| compound | space group | case | theory | least direct gap by G0W0 from r2SCAN [eV] | excess of the least direct gap over the band gap by G0W0 from r2SCAN [eV] | expt. |
|---|---|---|---|---|---|---|
| BaAl2S4 | Ama2 | start: r²SCAN | G₀W₀@r2SCAN | 5.59 | 0.02 | BaAl2S4 (cubic, Pa-3): band gap = 4.1 eV |